{"formula": "ordered Sn0.125Ge0.625Si0.25", "sg": "Amm2, No. 38", "case": "As-on-Si substitution (As(Si)), 1-in-8 replacement", "xc": "OFR2", "remark": "doubtful: it includes the strain energy of another functional's geometry", "energy of substitution [eV]": 0.30}